First-principles data

When B_{O} in tetragonal BaTiO3 (Wyckoff 1b site with 2 Ti neighbours, mean distance 2.05 Å, under the most favourable growth conditions, Δμ_B = -0.75 eV and Δμ_O = -4.61 eV relative to the elemental phases) is calculated with r²SCAN with HSE06 band edges (remark: the perfect host is probably unstable at 0 K; not converged with the cell's size; not checked against measurements), the energy of formation for net charge -2 with the electron chemical potential at the VBM is 10.87 eV.